First-principles data

Ru(10$\bar{1}$1) with adsorbed CH$_2$N by rev-vdW-DF2 => q$_{ads}$ (Bader) -0.60 e, work-function difference between the surface with and without the adsorbate, one adsorbate per 0.93 nm² -0.37 eV, top harmonic vibrational frequency of the adsorbed species 3079 cm-1